formula	case	theory	remark	result
gaseous MnI(CO)4	name: tetracarbonyliodomanganese	ωB97M-V//ωB97X-D3(BJ)	-	anion relaxation energy (E_relaxed − E_neutral geometry) -0.27 eV
gaseous IrS2	name: iridium disulfide	ωB97M-V//ωB97X-D3(BJ)	spin-contaminated; lacks the spin-orbit correction	anion relaxation energy (E_relaxed − E_neutral geometry) -0.40 eV
gaseous NiCl2(OMe2)	name: dichloro(dimethyl ether)nickel	ωB97M-V//ωB97X-D3(BJ)	-	energy of the optimised anion (weakly bound fragments) relative to the anion at the neutral geometry -0.27 eV
gaseous Ti(SH)2	name: bis(sulfanyl)titanium	ωB97M-V//ωB97X-D3(BJ)	a ground state's spin is unsure	anion relaxation energy (E_relaxed − E_neutral geometry) -0.17 eV
gaseous NbCl5(PH3)	name: pentachloro(phosphine)niobium	ωB97M-V//ωB97X-D3(BJ)	-	anion relaxation energy (E_relaxed − E_neutral geometry) -0.40 eV
gaseous RuO	name: ruthenium monoxide	ωB97M-V//ωB97X-D3(BJ)	-	anion relaxation energy (E_relaxed − E_neutral geometry) -0.01 eV
gaseous NbF2Cl2	name: dichlorodifluoroniobium	ωB97M-V//ωB97X-D3(BJ)	a ground state's spin is unsure	anion relaxation energy (E_relaxed − E_neutral geometry) -0.65 eV
gaseous WO(NMe2)	name: (dimethylamido)oxotungsten	ωB97M-V//ωB97X-D3(BJ)	a ground state's spin is unsure	anion relaxation energy (E_relaxed − E_neutral geometry) -0.06 eV
gaseous HfEt(NMe2)2	name: bis(dimethylamido)(ethyl)hafnium	ωB97M-V//ωB97X-D3(BJ)	more diffuse functions might bind the anion more	anion relaxation energy (E_relaxed − E_neutral geometry) 0.00 eV
gaseous NiS	name: nickel monosulfide	ωB97M-V//ωB97X-D3(BJ)	a ground state's spin is unsure; not a one-electron transition, so may not be a spectrum's first strong band	anion relaxation energy (E_relaxed − E_neutral geometry) -0.02 eV
gaseous Mo(dmae)	name: (2-dimethylaminoethoxo)molybdenum	ωB97M-V//ωB97X-D3(BJ)	a ground state's spin is unsure	anion energy change on relaxation from the neutral geometry (with rearrangement) -0.21 eV
gaseous HfCpF	name: (cyclopentadienyl)fluorohafnium	ωB97M-V//ωB97X-D3(BJ)	spin-contaminated	anion relaxation energy (E_relaxed − E_neutral geometry) -0.02 eV
gaseous Sn(NEtMe)3	name: tris(ethylmethylamido)tin	ωB97M-V//ωB97X-D3(BJ)	-	anion relaxation energy (E_relaxed − E_neutral geometry) -0.76 eV
gaseous Ta(O)H2	name: dihydridooxotantalum	ωB97M-V//ωB97X-D3(BJ)	a ground state's spin is unsure; spin-contaminated	anion relaxation energy (E_relaxed − E_neutral geometry) -0.22 eV
gaseous RuI3	name: ruthenium triiodide	ωB97M-V//ωB97X-D3(BJ)	-	anion relaxation energy (E_relaxed − E_neutral geometry) -0.67 eV
gaseous PtI3	name: platinum triiodide	ωB97M-V//ωB97X-D3(BJ)	-	anion relaxation energy (E_relaxed − E_neutral geometry) -0.33 eV
gaseous MoCp2Cl	name: chlorobis(cyclopentadienyl)molybdenum	ωB97M-V//ωB97X-D3(BJ)	-	anion relaxation energy (E_relaxed − E_neutral geometry) -0.30 eV
gaseous RuS3	name: ruthenium trisulfide	ωB97M-V//ωB97X-D3(BJ)	-	anion relaxation energy (E_relaxed − E_neutral geometry) -0.18 eV
gaseous SnCl3(NHtBu)	name: (tert-butylamido)trichlorotin	ωB97M-V//ωB97X-D3(BJ)	-	anion relaxation energy (E_relaxed − E_neutral geometry) -1.42 eV
gaseous WO2I	name: iododioxotungsten	ωB97M-V//ωB97X-D3(BJ)	spin-contaminated	anion relaxation energy (E_relaxed − E_neutral geometry) -0.21 eV
gaseous Zr(MeCp)(OMe)	name: methoxo(methylcyclopentadienyl)zirconium	ωB97M-V//ωB97X-D3(BJ)	a ground state's spin is unsure	anion relaxation energy (E_relaxed − E_neutral geometry) -0.30 eV
gaseous NiH(acac)	name: (acetylacetonato)hydridonickel	ωB97M-V//ωB97X-D3(BJ)	-	anion relaxation energy (E_relaxed − E_neutral geometry) -0.44 eV
gaseous BHI	name: hydridoiodoboron	ωB97M-V//ωB97X-D3(BJ)	spin-contaminated	anion relaxation energy (E_relaxed − E_neutral geometry) -0.65 eV
gaseous Mo(PF3)	name: (trifluorophosphine)molybdenum	ωB97M-V//ωB97X-D3(BJ)	a ground state's spin is unsure; spin-contaminated	anion relaxation energy (E_relaxed − E_neutral geometry) -0.08 eV